Computed values

AsPrTe (Pnma), (101)-oriented surface by r²SCAN+rVV10 (remark: 4f levels left out) → ionisation energy 4.22 eV
MgO3Zn2 (Imm2), (010)-oriented surface by DFT (r2SCAN) → ionisation energy 6.27 eV
Ba3InO9Ru2 (P63/mmc), (10-10)-oriented surface by DFT (r2SCAN) → ionisation energy 4.13 eV
Ca2Al2Sn2O9 (Pbcn), (001) surface by DFT (r2SCAN) → ionisation energy 6.24 eV
OPSmZn (R-3m), (0001)-oriented surface by DFT (r2SCAN) (remark: 4f levels left out) → ionisation energy 4.59 eV
AgTeTl (Pnma), (100)-oriented surface by DFT (r2SCAN) → ionisation energy 4.31 eV
BaNiO2 (Cmcm), (010) surface, no spin by r²SCAN+U → ionisation energy 2.13 eV
BaNiTeO6 (P312), (11-22) surface, no spin by r²SCAN+U → ionisation energy 5.47 eV
Ca4CeN4 (C2/m), (001)-oriented surface by DFT (r2SCAN) → ionisation energy 2.14 eV
AsGaInP (R3m), (11-20)-oriented surface by DFT (r2SCAN) → ionisation energy 5.13 eV
Cs3LaO8V2 (P-3m1), (0001)-oriented surface by DFT (r2SCAN) → ionisation energy 5.63 eV
K2TeO4 (I4/mmm), (001) surface by DFT (r2SCAN) → ionisation energy 4.10 eV